{"compound": "oxygen vacancy near the a-HfO2/a-SiO2 interface (model 2)", "system": "0.3 Å into the amorphous HfO2 from interface 1, total charge 0, reaction: the O vacancy + H2 → 2 H on its cations", "method": "r²SCAN+rVV10", "remark": "one path at one site in one model; the H2 is bound to the site; may include a change elsewhere in the stack; the start was held apart, and is no minimum; not checked against measurements", "reaction energy, ΔE [eV]": -1.30}